Crystal & Space group & Case & Method & Longitudinal speed of sound in a polycrystal [km/s] & Transverse speed of sound in a polycrystal [km/s] & Elastic Debye temperature [K] \\
\hline
In4PAs3 & I-42m & - & GFN1-xTB (tight binding) & 3.795 & 1.740 & 193.0 \\
rock-salt scandium monocarbide & Fm-3m & - & PET-MAD-S 1.6 (machine-learned potential) & 8.386 & 4.526 & 642.3 \\
Li3Ag & I4/mmm & - & DFT-PBEsol & 3.578 & 1.775 & 234.8 \\
ZnHg3Se4 & P-43m & - & PET-OMat-S (machine-learned potential) & 3.082 & 1.537 & 167.3 \\
VNiSi & F-43m & in the unit cell of TaNiSi & MACE-MPA-0 (machine-learned potential) & 5.743 & 3.225 & 434.1 \\
rock-salt vanadium carbide & Fm-3m & - & GFN1-xTB (tight binding) & 7.858 & 4.398 & 707.0 \\
NbZn2 & Fd-3m & - & r2SCAN+SOC & 5.820 & 3.388 & 456.6 \\
InCo & Pm-3m & - & PET-OMat-S (machine-learned potential) & 4.383 & 2.189 & 294.9 \\